DFT results

When the 11 O atoms (those within 4 Å of the defect) at interstitial H (charge -1; as H on metal; nearest metals Zn at 1.6 Å, Zn at 1.7 Å, Ga at 3.0 Å, In at 3.1 Å and Zn at 3.1 Å) in low-density amorphous InGaZnO4 (5.24 g/cm³) is calculated with r2SCAN (remark: not checked against measurements; a learned potential made the glass; usually not the lowest form at this charge; includes a lasting rearrangement of the glass; without the cell's charged background, about 0.2 eV higher per unit of positive charge), the mean initial-state O 1s binding-energy shift (relative to the same atoms without the defect) is -0.08 eV.